Relaxed structures from a DFT study of N on O's site near the interface of amorphous Al2O3 on amorphous InGa3Zn2O8

They can include metastable forms and reference structures, such as a clean host or a free molecule. Learned potentials proposed many of the starting structures, and made any amorphous part.

A periodic cell (Al104Ga60In20NO315Zn40, charge +1), relaxed in HSE06:
540
Lattice="11 11 0 -11 11 0 0 0 25.3497" pbc="T T T"
Ga -2.634 3.946 0.23
O -3.134 9.375 0.216
O 7.862 9.355 0.22
Ga -2.624 14.913 0.196
O 0.284 9.9 0.265
O 0.274 20.902 0.283
In 2.533 3.912 0.405
In 2.536 14.876 0.394
O -5.385 7.186 0.698
O 5.605 7.189 0.688
Zn -3.46 11.328 0.69
Zn 7.512 11.291 0.695
Zn -7.401 11.694 0.669
Zn 3.602 11.656 0.671
Ga -1.417 9.094 0.913
Ga 5.541 16.234 0.937
Ga -1.421 20.08 0.921
Ga 3.462 7.341 0.993
Ga -5.452 16.248 0.957
Ga 3.422 18.314 0.976
O -2.052 5.5 1.142
O 3.689 5.47 1.133
O -2.062 16.468 1.136
O 3.684 16.45 1.109
In -0.023 6.202 1.226
O 1.524 7.719 1.179
O -5.209 14.208 1.193
O 5.79 14.172 1.193
In -0.034 17.179 1.227
O 1.503 18.708 1.177
O -2.037 2.865 1.61
Zn -0.089 2.887 1.649
O -1.999 13.838 1.574
Zn -0.054 13.874 1.638
O 0.33 1.003 1.736
O -7.729 10.137 1.74
O 0.354 11.987 1.73
O -8.034 13.313 1.667
O 2.974 13.284 1.666
O 3.285 10.104 1.755
Zn -9.565 9.679 1.887
Zn 1.435 9.695 1.886
O 8.962 10.532 2.144
O -2.023 10.551 2.128
O 6.259 11.332 2.196
O -4.718 11.379 2.184
O 0.731 4.49 2.317
O -1.136 7.811 2.315
O 0.73 15.477 2.34
O -1.141 18.786 2.314
Ga -4.965 13.121 2.611
Ga 6.029 13.08 2.609
O -7.081 7.811 2.727
Zn -2.72 17.404 2.743
O -5.021 5.503 2.772
Zn -2.699 6.414 2.764
O 3.938 7.806 2.783
O -5.019 16.529 2.803
O -3.763 8.002 3.08
O 7.24 7.983 3.136
Ga -0.718 11.394 3.12
Ga 10.278 11.379 3.117
Zn -2.294 14.674 3.239
Zn -2.358 3.66 3.29
Ga -5.398 7.285 3.28
Ga 5.607 7.289 3.41
Ga -7.168 9.9 3.447
In -3.729 10.009 3.442
Ga -8.198 13.028 3.447
Ga 2.815 12.993 3.447
Ga 3.846 9.851 3.471
In 7.27 9.993 3.47
O 0.363 9.85 3.591
O 0.353 20.829 3.579
O 4.636 13.528 3.849
O -6.368 13.563 3.845
O 0.907 6.742 3.891
O -3.725 13.491 3.922
Zn -6.261 15.604 3.906
Zn 4.757 15.563 3.882
O 0.927 17.721 3.892
Ga -0.319 8.101 3.955
O 7.253 13.416 3.952
Ga -0.315 19.07 3.952
Ga 1.221 4.827 4.054
O 2.871 11.337 4.149
O -8.154 11.371 4.141
Ga 1.243 15.813 4.074
O -1.03 1.799 4.29
O -2.341 5.232 4.306
Zn 2.764 7.129 4.292
O -1.012 12.838 4.277
O -2.295 16.234 4.282
Zn 2.787 18.13 4.252
O 5.409 9.69 4.408
O -5.596 9.758 4.366
O 1.715 2.955 4.557
O 3.053 5.209 4.63
O 1.751 13.94 4.562
O 3.088 16.203 4.652
O -2.412 10.688 4.926
O -8.068 8.915 4.974
O 2.939 8.891 5.044
O 8.574 10.636 4.978
O -5.88 7.211 5.106
Zn -9.428 10.329 5.099
Zn 1.589 10.322 5.121
O 5.133 7.164 5.233
Ga -2.726 12.531 5.183
Ga 8.278 12.481 5.223
Ga -5.564 13.476 5.549
O -1.01 8.041 5.629
Ga 5.464 13.434 5.551
O 5.875 15.241 5.61
O -5.126 15.277 5.636
O -0.994 18.998 5.626
Zn -0.344 2.904 5.836
O 0.453 4.699 5.78
O 0.504 15.673 5.816
Ga -6.415 8.834 5.919
Zn -0.309 13.88 5.858
Ga 4.584 8.797 6.004
O 6.61 12.129 6.128
O -4.4 12.17 6.067
In -3.229 4.964 6.204
In -3.203 15.946 6.153
Zn 4.773 16.855 6.365
O -2.28 2.832 6.503
In 2.372 3.871 6.484
Zn 4.761 5.815 6.533
O -2.282 13.859 6.492
In 2.43 14.828 6.493
Zn -0.305 6.337 6.553
Zn -0.291 17.308 6.566
In 9.056 9.519 6.71
In -1.917 9.598 6.677
O 0.557 10.302 6.699
O 4.031 13.407 6.733
O -7 13.456 6.712
O 0.55 21.275 6.685
O -6.507 10.433 6.938
O 4.514 10.383 7.019
O -3.934 9.194 7.198
O 7.049 9.123 7.285
Ga -4.741 10.827 7.306
O 0.908 2.47 7.429
Ga 6.286 10.781 7.383
O 0.957 13.447 7.434
O -1.855 5.729 7.462
O 1.202 7.083 7.527
O -1.874 16.717 7.453
O 1.285 18.034 7.471
O -4.72 6.014 7.613
O 3.435 5.112 7.72
O -6.814 8.027 7.711
Zn -9.535 11.604 7.714
O 3.618 16.06 7.702
Ga 0.8 8.784 7.807
Zn 1.516 11.58 7.775
O -4.748 16.92 7.789
Ga 0.81 19.728 7.76
O 4.176 7.992 7.855
O -2.144 11.285 8.034
O 8.822 11.226 8.093
Ga -6.602 12.914 8.408
Ga 4.432 12.89 8.443
O -0.94 8.96 8.543
In -2.961 13.197 8.481
In 8.009 13.193 8.483
O -0.934 19.778 8.454
Ga -7.181 9.759 8.598
Zn 2.852 17.679 8.644
Zn 2.743 6.661 8.73
In -4.85 7.823 8.715
Ga 3.839 9.743 8.701
O 6.105 12.125 8.708
O -4.908 12.162 8.651
O -7.896 11.725 8.841
In 6.111 7.778 8.858
O -8.991 9.489 8.879
O 2.009 9.523 8.924
O 3.145 11.715 8.91
Ga 5.405 15.818 8.879
O -3.913 3.982 9.004
Ga -5.456 15.793 9.142
Ga 0.333 2.74 9.19
Zn -2.251 5.11 9.214
Ga 0.378 13.706 9.206
Zn -2.199 16.082 9.223
O -3.826 14.927 9.262
O -1.38 3.221 9.549
O -1.336 14.182 9.521
O -5.583 9.664 9.574
O -6.543 14.289 9.619
O 4.479 14.283 9.633
O 0.212 0.881 9.692
O 5.437 9.665 9.693
Ga -1.38 10.874 9.713
O 0.259 11.847 9.692
Ga 9.555 10.944 9.796
O 1.6 14.939 9.828
O 1.532 3.96 9.871
O -6.188 6.287 9.894
Ga -1.575 18.88 9.916
O -3.272 7.393 9.968
Ga -1.538 7.936 9.959
O 4.846 6.199 10.139
O -3.284 18.275 10.053
Zn -9.138 11.02 10.3
O -1.044 6.236 10.41
Zn 1.913 11.026 10.392
O -0.987 17.208 10.391
Zn -4.708 11.186 10.461
O -2.767 11.94 10.537
Zn 6.283 11.224 10.577
O 8.197 12.02 10.571
O 2.081 17.877 10.613
O 1.97 6.893 10.663
Ga 3.04 3.365 10.783
Ga 3.075 14.329 10.806
O -1.195 9.485 11.033
O -1.235 20.459 10.959
In 0.625 5.395 11.244
In 0.708 16.38 11.16
O -8.125 9.787 11.315
O 2.924 9.757 11.382
O -8.553 12.746 11.484
O 2.447 12.749 11.526
In -1.853 2.616 11.676
Zn -3.177 6.328 11.694
In -1.866 13.517 11.653
Ga 4.38 17.355 11.675
Zn -3.137 17.193 11.807
Ga 2.168 8.221 11.949
Ga 2.115 19.261 11.856
Ga 4.452 6.179 11.957
O -0.026 14.504 11.991
O 3.554 15.653 12.021
O -0.011 3.545 12.133
O -2.836 4.469 12.107
O 3.563 4.491 12.148
O -5.621 11.765 12.059
O 5.321 12.011 12.085
O -2.805 15.316 12.246
O -4.974 6.934 12.325
Zn -7.391 11.164 12.435
Zn 3.72 11.072 12.542
O 6.104 6.636 12.637
O -0.695 1.111 12.797
Ga 1.064 1.599 12.765
Ga 1.139 12.547 12.848
Ga -1.178 20.063 12.799
O -2.57 7.937 12.945
Ga -1.157 9.153 12.888
O -0.649 12.086 12.901
O 3.472 18.477 12.889
O -2.517 18.803 12.927
O 3.495 7.427 12.994
O 0.589 19.278 12.99
O 0.583 8.362 13.086
O 0.606 16.617 13.298
O 0.52 5.71 13.353
Ga 6.187 12.873 13.414
Ga -4.327 8.238 13.451
O -9.049 11.109 13.502
Ga 6.755 8.139 13.601
O 2.033 11.085 13.553
Ga -4.663 12.142 13.559
O 8.022 13.095 13.565
O -2.983 12.971 13.676
O 5.998 14.69 13.722
Al 0.094 15.011 13.698
Al -3.163 4.122 13.803
O 6.542 9.936 13.78
Zn -7.399 14.452 13.784
Zn 4.096 15.127 13.755
Al 0.143 4.091 13.909
O -4.28 10.174 13.885
O 1.535 2.872 14.001
Al -3.06 14.934 13.953
O 1.352 13.856 14.093
O -4.892 14.787 14.155
O 9.732 10.046 14.341
Al 0.663 18.027 14.302
Al 0.586 7.103 14.379
O -1.374 10.047 14.521
Ga 9.446 11.968 14.529
N -5.673 13.565 14.486
O -1.513 3.97 14.568
O -1.374 14.844 14.634
O -3.481 5.695 14.71
Al -7.269 7.517 14.667
Ga -1.449 12.021 14.658
O -3.348 16.537 14.839
O 4.081 5.629 14.916
Al 3.729 7.445 14.851
O -5.298 7.661 14.993
O 4.218 16.741 14.99
O 5.796 7.455 15.13
O -7.643 9.297 15.06
O 3.429 9.281 15.092
Al -9.013 10.507 15.129
O 5.564 12.336 15.117
Al 2.113 10.495 15.177
Al -5.148 16.52 15.176
O 2.121 17.826 15.236
O 2.021 6.87 15.317
Al 6.518 10.788 15.295
O -0.688 18.289 15.365
Al -5.089 5.762 15.513
O -0.804 7.373 15.462
Al -3.686 10.06 15.535
O 3.37 14.456 15.508
O -0.399 1.934 15.8
O 3.119 3.507 15.785
O 0.72 4.321 15.806
Al -1.036 20.03 15.824
Al 1.484 2.544 15.855
Al 2.488 5.202 15.864
Al -2.413 6.618 15.872
O 8.109 11.373 15.867
Al 1.549 13.544 15.877
Al 2.608 16.168 15.89
Al -2.292 17.553 15.929
O 8.288 8.353 16.038
O 0.752 9.705 16.038
O -2.773 11.432 16.04
O -8.674 11.983 16.026
O -0.341 12.905 15.992
O 0.667 20.701 16.035
O -2.924 8.493 16.055
Al -0.965 9.089 16.069
O 2.403 11.993 16.054
Al 4.87 13.699 16.149
O 0.963 15.31 16.14
Al -1.13 3.597 16.35
Al -6.264 13.999 16.286
O 5.897 15.156 16.448
O -5.176 9.845 16.471
O 5.793 9.753 16.495
Al -1.068 14.58 16.456
Al -6.87 9.49 16.64
O -5.215 15.365 16.649
Al 6.637 8.161 16.745
Al 4.135 9.334 16.735
O -1.983 5.189 16.902
Al -4.765 8.126 16.913
O -2.87 13.949 16.946
O -2.819 2.848 16.961
O -4.158 6.421 17.05
O 4.085 7.627 17.012
O -1.812 16.177 16.973
O -6.651 7.796 17.154
O -3.884 17.449 17.192
Al -3.598 4.378 17.359
Al -3.586 15.565 17.36
Al 8.076 12.179 17.454
O 2.574 5.348 17.615
O -8.039 10.235 17.597
O 2.992 10.218 17.622
Al -2.951 12.314 17.564
O -6.55 12.931 17.61
O 2.804 16.396 17.617
O 4.463 12.982 17.664
O 1.608 2.591 17.788
Al 1.26 9.666 17.771
O 1.709 13.561 17.824
Al 1.197 20.647 17.773
Al -8.222 12.051 17.903
Al 2.839 12.059 17.918
O -0.768 9.176 18.033
O -0.598 3.491 18.186
Al 2.925 6.992 18.16
O 1.468 7.999 18.24
O -0.542 14.479 18.245
Al 1.345 15.388 18.249
Al 3.063 18.057 18.183
O 1.583 18.991 18.205
O -0.631 20.127 18.204
O 6.654 11.602 18.317
Al 1.272 4.351 18.392
O -4.349 11.616 18.372
O -4.13 8.501 18.526
O 6.953 8.559 18.472
O 9.485 11.809 18.458
O -1.532 11.903 18.543
Al 0.019 1.825 18.553
O 0.204 5.749 18.594
O -9.977 11.25 18.59
O 0.995 11.214 18.597
Al 0.073 12.833 18.559
O 0.29 16.764 18.606
Al -1.442 5.077 18.934
Al -3.636 6.835 18.986
O -1.899 6.904 19.022
Al -0.147 7.454 18.953
Al -1.372 16.083 18.965
Al -3.561 17.89 18.971
Al -0.074 18.464 18.974
O -3.408 4.838 19.055
O -3.336 15.805 19.11
O -1.825 17.896 19.135
Al -5.744 12.564 19.2
Al 5.282 12.559 19.209
Al -1.429 10.315 19.338
Al 6.495 10.062 19.396
Al 9.585 10.257 19.365
Al -4.527 10.07 19.452
O 4.828 9.365 19.637
O 3.548 11.938 19.648
O -7.476 11.972 19.64
O -6.193 9.395 19.676
O 3.556 6.809 19.773
O 3.604 17.838 19.818
O 2.024 15.276 20.038
O 1.974 4.264 20.09
O -4.932 6.445 20.122
O 6.082 6.464 20.059
O -4.927 13.933 20.109
O 6.105 13.921 20.13
O -2.913 10.091 20.218
O 8.085 10.096 20.225
O 0.567 1.928 20.257
O 0.617 12.9 20.271
Al -9.913 11.181 20.49
Al 1.096 11.156 20.489
Al -4.715 15.725 20.489
Al 5.022 7.843 20.62
O -8.79 9.787 20.606
O 2.217 9.752 20.583
O -5.179 11.492 20.647
O 5.85 11.474 20.619
Al 6.227 15.703 20.558
O -1.142 4.739 20.661
O 0.282 7.514 20.667
Al -5.983 7.869 20.66
Al -7.12 10.518 20.687
Al 3.894 10.477 20.666
O -1.068 15.714 20.69
O 0.348 18.523 20.692
Al 3.048 5.512 20.829
O -0.445 10.319 20.765
Al 3.058 16.512 20.822
O -0.456 21.37 20.8
Al 1.444 14.072 21.216
Al 1.395 3.049 21.267
O 4.474 4.615 21.375
O 4.478 15.593 21.391
Al 0.133 5.848 21.527
Al 1.834 8.16 21.53
Al 6.698 12.821 21.486
Al -4.327 12.86 21.474
Al 0.185 16.845 21.545
O -4.622 8.637 21.573
O 6.366 8.613 21.575
Al 1.854 19.182 21.553
O 1.889 6.262 21.919
O 3.698 8.202 21.872
O -7.296 8.254 21.904
Al -3.265 9.605 21.895
Al 7.725 9.586 21.885
O 1.941 17.272 21.943
O -3.713 4.884 22.04
O -2.649 13.364 21.962
O 8.367 13.358 21.985
O -3.704 15.898 22.017
Al -2.02 15.239 22.131
Al -2.019 4.23 22.153
O 2.797 13.437 22.233
O -9.89 11.445 22.282
O 1.115 11.382 22.282
O -8.224 13.482 22.264
O 0.464 3.994 22.388
O 0.579 15.014 22.394
O 4.024 10.938 22.466
O -6.984 10.976 22.488
Al -0.266 10.177 22.592
Al -0.267 21.201 22.604
O -1.791 9.067 22.718
Al -6.766 14.415 22.653
Al 4.236 14.373 22.654
O -1.794 20.068 22.718
O -1.129 6.05 22.759
O 7.216 11.11 22.843
O 5.729 13.447 22.841
O -5.279 13.479 22.839
O -1.096 17.049 22.766
O -3.78 11.113 22.859
O 0.919 8.822 23.032
Al 2.586 11.821 23.034
O 0.925 19.859 23.047
Al -8.42 11.853 23.055
Al -4.336 5.78 23.445
O -5.898 6.422 23.401
O 5.097 6.403 23.403
Al -4.336 16.772 23.43
Al -1.663 7.485 23.547
Al -6.702 7.932 23.497
Al 4.301 7.917 23.475
Al -5.517 10.832 23.516
Al 5.483 10.812 23.503
Al -2.455 12.384 23.453
Al 8.541 12.367 23.471
Al -1.659 18.483 23.538
O -0.959 11.489 23.864
O 10.041 11.485 23.881
O -1.649 14.772 23.917
O -1.677 3.795 23.956
O -3.334 7.127 24.029
O -3.33 18.116 24.019
Al 0.087 3.98 24.073
O 5.477 9.15 24.118
O -5.527 9.167 24.134
Al 0.116 14.975 24.051
O -6.886 14.501 24.413
O 4.121 14.47 24.41
O 2.978 8.029 24.637
O 2.963 19.027 24.641
O -8.843 11.566 24.701
O 2.172 11.55 24.688
O -4.304 4.596 24.83
Al 1.146 8.393 24.777
Al -5.227 13.62 24.759
Al 5.776 13.58 24.766
O -4.297 15.59 24.815
Al 1.128 19.4 24.783
O 5.189 11.849 24.898
O -5.811 11.885 24.9
O -3.404 12.936 24.854
O 7.59 12.903 24.87
O 0.978 5.164 25.001
O -0.647 7.712 24.984
Al 6.656 8.189 25.04
O 0.98 16.149 25.018
O -0.654 18.711 24.983
O 0.561 2.604 25.067
Al -4.343 8.203 25.053
O 0.588 13.595 25.053
Al 0.447 0.761 25.226
Al 0.458 11.753 25.207
